DFT results

An In atom (bonded to 6 O; 3.82 Å from the defect) at an O vacancy (charge +2; the missing O was bonded to 1 In, 1 Ga and 1 Zn; nearest metals Zn at 2.4 Å, In at 2.5 Å, Ga at 2.7 Å, Zn at 3.0 Å and In at 3.2 Å) in a-InGaZnO4 (low density, 5.53 g/cc) was studied in r2SCAN (remark: such values missed their lab check, which had only other elements; a learned potential made the glass), where its quadrupole coupling constant C_Q of ¹¹⁵In equals -179 MHz and its asymmetry parameter η of the electric field gradient tensor equals 0.43.